DFT results

the gas-phase reaction ZnCl(NiPr2) → ZnCl(NHiPr) + propene was studied in transition-state theory on CCSD(T)//PBE0-D3(BJ) (remark: not checked against measurements), where its log10 of the high-pressure rate constant in s⁻¹ (200 °C) equals -16.7, its log10 of the high-pressure rate constant in s⁻¹ (300 °C) equals -11.5 and its log10 of the high-pressure rate constant in s⁻¹ (400 °C) equals -7.8.
the gas-phase reaction ZnH(OMe) → Zn + MeOH was studied in transition-state theory on r2SCAN-D4//PBE0-D3(BJ) (remark: not checked against measurements), where its log10 of the high-pressure rate constant in s⁻¹ (200 °C) equals -13.0, its log10 of the high-pressure rate constant in s⁻¹ (300 °C) equals -8.2 and its log10 of the high-pressure rate constant in s⁻¹ (400 °C) equals -4.9.
the gas-phase reaction SnMe3(NiPr2) → SnMe3(NHiPr) + propene was studied in transition-state theory on PBE0-D3(BJ) (remark: not checked against measurements), where its log10 of the high-pressure rate constant in s⁻¹ (200 °C) equals -14.3, its log10 of the high-pressure rate constant in s⁻¹ (300 °C) equals -9.5 and its log10 of the high-pressure rate constant in s⁻¹ (400 °C) equals -6.1.
the gas-phase reaction ZnH(OiPr) → ZnH(OH) + propene was studied in transition-state theory on ωB97M(2)//PBE0-D3(BJ) (remark: not checked against measurements), where its log10 of the high-pressure rate constant in s⁻¹ (200 °C) equals -14.5, its log10 of the high-pressure rate constant in s⁻¹ (300 °C) equals -9.5 and its log10 of the high-pressure rate constant in s⁻¹ (400 °C) equals -6.0.
the gas-phase reaction GeMe3Et → GeHMe3 + C2H4 was studied in transition-state theory on r2SCAN-D4//PBE0-D3(BJ) (remark: not checked against measurements), where its log10 of the high-pressure rate constant in s⁻¹ (200 °C) equals -28.7, its log10 of the high-pressure rate constant in s⁻¹ (300 °C) equals -21.4 and its log10 of the high-pressure rate constant in s⁻¹ (400 °C) equals -16.2.
Within transition-state theory on ωB97M-V//PBE0-D3(BJ), the gas-phase reaction NiHBr → Ni + HBr (remark: not checked against measurements; the saddle lies below the separated products; a ground state's spin is unsure; the program warned about an electronic state) is found to have a log10 of the high-pressure rate constant in s⁻¹ (200 °C) of -6.7, a log10 of the high-pressure rate constant in s⁻¹ (300 °C) of -3.2 and a log10 of the high-pressure rate constant in s⁻¹ (400 °C) of -0.7.
the gas-phase reaction TaF4(NEtMe) → TaF4(NHMe) + C2H4 was studied in transition-state theory on ωB97M(2)//PBE0-D3(BJ) (remark: not checked against measurements), where its log10 of the high-pressure rate constant in s⁻¹ (200 °C) equals -18.9, its log10 of the high-pressure rate constant in s⁻¹ (300 °C) equals -13.2 and its log10 of the high-pressure rate constant in s⁻¹ (400 °C) equals -9.1.
the gas-phase reaction BiH2(iBu) → BiH + isobutane was studied in transition-state theory on PBE0-D3(BJ) (remark: not checked against measurements; the products need a change of spin), where its log10 of the high-pressure rate constant in s⁻¹ (200 °C) equals -2.5, its log10 of the high-pressure rate constant in s⁻¹ (300 °C) equals 0.3 and its log10 of the high-pressure rate constant in s⁻¹ (400 °C) equals 2.3.
the gas-phase reaction W(NEt2)5 → WH(NEt2)4 + EtN=CHMe was studied in transition-state theory on r2SCAN-D4//PBE0-D3(BJ) (remark: not checked against measurements), where its log10 of the high-pressure rate constant in s⁻¹ (200 °C) equals -2.7, its log10 of the high-pressure rate constant in s⁻¹ (300 °C) equals 0.1 and its log10 of the high-pressure rate constant in s⁻¹ (400 °C) equals 2.1.
Within transition-state theory on ωB97M-V//PBE0-D3(BJ), the gas-phase reaction AsH2(NEt2) → AsH + HNEt2 (remark: not checked against measurements; the products need a change of spin) is found to have a log10 of the high-pressure rate constant in s⁻¹ (200 °C) of -6.2, a log10 of the high-pressure rate constant in s⁻¹ (300 °C) of -2.8 and a log10 of the high-pressure rate constant in s⁻¹ (400 °C) of -0.4.
the gas-phase reaction WO(OtBu)4 → WO(OH)(OtBu)3 + Me2C=CH2 was studied in transition-state theory on PBE0-D3(BJ)//ωB97M-V (remark: not checked against measurements), where its log10 of the high-pressure rate constant in s⁻¹ (200 °C) equals -6.4, its log10 of the high-pressure rate constant in s⁻¹ (300 °C) equals -2.8 and its log10 of the high-pressure rate constant in s⁻¹ (400 °C) equals -0.2.
the gas-phase reaction BH2(tBu) → BH3 + Me2C=CH2 was studied in transition-state theory on ωB97M(2)//PBE0-D3(BJ) (remark: not checked against measurements; the saddle lies below the separated products), where its log10 of the high-pressure rate constant in s⁻¹ (200 °C) equals 3.8, its log10 of the high-pressure rate constant in s⁻¹ (300 °C) equals 5.3 and its log10 of the high-pressure rate constant in s⁻¹ (400 °C) equals 6.4.